LC-ωPBE-D3(BJ)/SMD//B3LYP-D4 run on aqueous cleavage of the Si-Si bond of SiH2(OH)-SiH2BH3⁻ (a cluster model of boron-doped silicon) by F⁻, microsolvated by 3 extra waters, 1 mol/L etchant, associative route (remark: this method missed its lab check; the change with temperature is unreliable; continuum solvation is poor at so high a charge) finished: log10(k_Eyring/s⁻¹) per bond at 80 °C with 1 mol/L etchant = -10.7
RPBE//rev-vdW-DF2 run on MoH2Cp2 adsorbed on Mo(110) precovered with 11.4 NH per nm², 1.75 nm² of surface per periodic cell (remark: the same calculation in rev-vdW-DF2 missed its lab check on clean surfaces; it may split as it lands; an adsorbed state may be short-lived; it binds differently on the clean surface) finished: weakening of adsorption relative to the clean surface (positive if weaker) = 1.22 eV
rev-vdW-DF2 run on solid Hf(C8H13O3)2(OiPr)2 (C8H13O3 has SMILES CC([O-])=CC(=O)OC(C)(C)C), molecular solid, space group: C2/c, formula units per primitive cell: 2 finished: density = 1.517 g/cm³, unique-axis lattice constant = 15.095 Å, Γ-point frequency of the lowest optical branch = 14 cm⁻¹
r2SCAN run on amorphous 1:3:2 indium-gallium-zinc oxide, Zn atom (bonded to 5 O at 1.91 to 2.22 Å), quenched sample no. 3, free of defects (remark: such values missed their lab check; a learned potential made the glass) finished: ⁶⁷Zn quadrupolar coupling constant C_Q = -16.8 MHz, asymmetry parameter of the nuclear quadrupole interaction = 0.88
r2SCAN on r2SCAN+rVV10 geometries run on freestanding (011)-oriented Hf0.5Zr0.5O2 thin film 8 cation layers thick, cut from the ferroelectric orthorhombic Pca2_1 phase, polar axis along c, alternating Hf and Zr planes, 1 H2O adsorbed per 37 Å² surface cell on each side (remark: not checked against measurements) finished: E_rel of the parent crystal (reference: bulk monoclinic P21/c) = 54.6 meV per cation
rev-vdW-DF2 run on cyclo[CH(SiH)CHCHCHCH]* → cyclo[CH(Si)CHCHCHCH]* + H* on Ru/Si-terminated CsCl-type RuSi(110) (remark: this method missed its lab check) finished: forward activation barrier from the adsorbed reactant = 0.67 eV
HSE06 on r2SCAN geometries run on amorphous InGaO_x (In/Ga = 2/1), O atom (bonded to 1 In and 3 Ga; 3.07 Å from the defect) at interstitial H (charge +1; as a hydroxyl; nearest metals Ga at 2.5 Å, Ga at 2.6 Å, Ga at 2.6 Å, In at 2.8 Å and In at 2.9 Å) (remark: such values missed their lab check; a learned potential made the glass) finished: ¹⁷O NMR quadrupolar coupling parameter C_Q = 2.50 MHz
ωB97M-V//ωB97X-D3(BJ) run on gas-phase dissociative electron attachment e⁻ + nacnac → CH3NCCHC(CH3)NCH3⁻ + CH3, parent molecule: the neutral radical of the N,N'-dimethyl-2,4-pentanediiminato ligand (remark: not checked against measurements) finished: thermochemical threshold at 0 K = 1.65 eV
transition-state theory on r2SCAN+rVV10 run on bare cubic TaN(100), distorted, reaction Hf(MeCp)2Me(OMe) → Hf(MeCp)2(OMe)* + Me* (Hf(MeCp)2Me(OMe) = methoxo(methyl)bis(methylcyclopentadienyl)hafnium), 10 Pa gas pressure, 1.54 nm² cell (remark: this method missed its lab check on sticking probabilities; a structure isn't fully relaxed; its electronic state is in doubt; no saddle was found; the ideal slab's distortion is peculiar to this cell; the product can fall back, so it assumes a further step that takes 1 s) finished: log10 of the net rate per site in s⁻¹ at 150 °C, for this reaction in the absence of competing ones = 4.1, log10 of the net rate per site in s⁻¹ at 250 °C, for this reaction in the absence of competing ones = 4.1, log10 of the net rate per site in s⁻¹ at 350 °C, for this reaction in the absence of competing ones = 3.7, log10 of the net rate per site in s⁻¹ at 450 °C, for this reaction in the absence of competing ones = 1.1
r2SCAN with a full core hole run on amorphous InGaZnO4 (a-InGaZnO4), O atom (neighbours Zn at 1.95 Å (which has 4 O), Zn at 1.99 Å (5 O), Zn at 2.07 Å (4 O), In at 2.08 Å (5 O)), sample 5, generated by quenching, no defect introduced, smeared by 1 eV, energy axis anchored to the peak position measured for ZnO (remark: such values missed their lab check; a learned potential made the glass) finished: O K-edge onset energy (σ = 0.25 Mb) = 531.88 eV, intensity-weighted mean energy of the O K-edge absorption (528–548 eV) = 538.59 eV, X-ray absorption peak energy E_p (O K edge, 1st of 3 peaks) = 534.5 eV, energy position of oxygen K-edge XANES peak 2 of 3 = 538.0 eV, O K-edge XAS peak energy E_peak (3rd of 3) = 541.9 eV
ωB97M(2)//PBE0-D3(BJ) run on gas-phase reaction ZnHF → Zn + HF (remark: not checked against measurements) finished: ΔH‡ (298 K), one step = 285.9 kJ mol⁻¹
HSE06 ΔSCF on r2SCAN+rVV10 geometries run on gaseous bis(1-dimethylamino-2-propoxo)nickel (Ni(dmap)2), C atom (bonded to 2 H, N and C; one of 2 alike), isolated molecule (remark: its lab check passed, but lacked some of these elements) finished: C 1s BE (vs. E_vac, one-point calibration to experiment) = 290.90 eV, E_B(C 1s) − E_B(C 1s of C bonded to 4 H in gas-phase CH4) = 0.06 eV
r2SCAN-D4/SMD//B3LYP-D4 run on aqueous oxidation of the Si-H bond of Si(SiH3)3-H (a cluster model of silicon) by H2O2 with H3O⁺, 3 extra explicit H2O, preassociated etchant at 1 mol/L, concerted oxidation (remark: this method missed its lab check) finished: largest free energy barrier at 25 °C measured from the reactants or any preceding minimum = 83.7 kJ mol⁻¹, per-bond log10 TST rate (rate in s⁻¹) for 1 M preassociated etchant at T = 25 °C = -1.9
HISS run on C interstitial near the SiO2/4H-SiC(11-20) interface, 0.9 Å into the 4H-SiC from interface 1, bonded to 1 C + 2 Si at charge +2, bonded to 1 C + 3 Si at charge -2, Fermi level at the VBM of 4H-SiC, against graphite (remark: one site in one model; a lower state of another sort isn't counted; not checked against measurements) finished: ΔE_f, charge state -1 = 7.10 eV
HSE06 on r2SCAN geometries run on amorphous Ga2O3 (a-Ga2O3), Ga atom (bonded to 4 O; to 5 O without the defect; 2.54 Å from the defect) at an O vacancy holding one H (charge +1; as H on metal; the missing O was bonded to 3 Ga; nearest metals Ga at 1.7 Å, Ga at 1.9 Å, Ga at 2.5 Å, Ga at 3.1 Å and Ga at 3.5 Å) (remark: such values missed their lab check; a learned potential made the glass) finished: ⁷¹Ga QCC (C_Q) = 47.2 MHz
RPBE//rev-vdW-DF2 run on adsorbed NO on Ni–Si-terminated NiSi(010) (lattice constants ordered b < a < c) (remark: the same calculation in rev-vdW-DF2 missed its lab check) finished: adsorption energy, with more negative values meaning stronger binding = -1.82 eV, formation energy w.r.t. NH3(g) + H2O(g) + H2(g) = 2.28 eV
PBEsol on HSE06 geometries run on SiO2/Si(001) stack compressed biaxially by 1.5%, model's only Si atom bonded to two Si, one H and one O in the Si in a stack (remark: atoms' shifts narrowly missed their lab check; one small model of the interface; the frozen core made Si's shifts 12% too large in test molecules) finished: initial-state Si 2p binding-energy shift (relative to the mean line inside the Si) = 0.28 eV
r2SCAN run on cuprite Cu2O, H in an interstitial position, charge +1, atom: Cu with 2 O at 1.88 to 1.93 Å and 5 Cu at 2.40 to 2.50 Å, part of the defect finished: net Bader charge on Cu in the ground state = 0.45 e, Bader charge difference Δq of Cu (defective minus pristine crystal) = -0.10 e
B3LYP-D4/C-PCM with no outer waters run on [Ti(C7H5O2)(OH)3(H2O)2] in water, distorted octahedral, singlet, ligand bound by 1 carboxyl O; ligand, in any protonation state: benzoate finished: harmonic wavenumber of the highest-frequency mode = 3827 cm⁻¹
HSE06 run on cubic Y2O3 (space group Ia-3), Ni on Y's site, in its lowest form at each charge (remark: the supercell may bias an open shell's anisotropy; not checked against measurements) finished: defect level E(0/-1) − E_v, hydrostatic strain with ΔV/V₀ = -1.5% = 1.461 eV, defect level E(0/-1) − E_v, hydrostatic strain with ΔV/V₀ = +1.5% = 1.283 eV, charge transition level ε(0/-1) relative to the VBM at -2% biaxial strain in the (001) plane, most favorable defect orientation = 1.508 eV, charge transition level ε(0/-1) relative to the VBM at +2% biaxial strain in the (001) plane, most favorable defect orientation = 1.295 eV, (0/-1) charge transition level above the VBM at -1% strain under uniaxial stress along [110], most favorable defect orientation = 1.434 eV, (0/-1) charge transition level above the VBM at +1% strain under uniaxial stress along [110], most favorable defect orientation = 1.360 eV
r2SCAN on r2SCAN+rVV10 geometries run on bare RuAl(110) surface, Ta atom (bonded to 5 F, and to 2 Ru and Al of the surface) of intact adsorbed TaF5, surface coverage 1.00 nm⁻² finished: Ta Bader charge (ground state) = 2.68 e, Bader charge on core-ionised Ta, counting the hole's positive charge = 2.29 e, Bader electron gain ΔN of the adsorbate in response to core ionization (overestimates the transferred charge) = 1.15
HSE06 ΔSCF on r2SCAN+rVV10 geometries run on aminated (001)-oriented monoclinic HfO2 with surface densities of 3.8 nm⁻² for bridging NH2 and 3.8 nm⁻² for bridging OH, C atom (bonded to 3 H and C) of intact adsorbed acetic acid, surface coverage 0.95 nm⁻² (remark: its lab check passed, but had no case like this; the surface is metastable, as it has a lower form; at best metastable, as a reacted form is lower; a bond of the surface opens) finished: BE(C 1s) relative to E_vac of the surface prior to adsorption (single-line experimental calibration) = 289.75 eV
r2SCAN run on Sr dissolved interstitially in low-k organosilicate glass (SiCOH) with two CH3 groups for every three Si, charge q = +2, average of all cells (remark: the glass is a bond-switching model) finished: Bader charge of Sr at the migration saddle point = 1.72 e, total magnetic moment at the transition state of migration = 0 Bohr magnetons, minimum Sr–neighbour separation at the saddle point of the migration path = 2.41 Å, strain energy of the amorphous host at the migration saddle point = 1.56 eV
r2SCAN+rVV10 run on Nb(100) substrate with a pseudomorphic Pd coating (remark: this method missed its lab check on wetting) finished: cohesive energy per atom of the first monolayer on the substrate, including film–substrate bonding, vs. free atoms (positive = bound) = 5.60 eV, energy per atom for the first ML to go subsurface, under the outermost substrate layer = 1.30 eV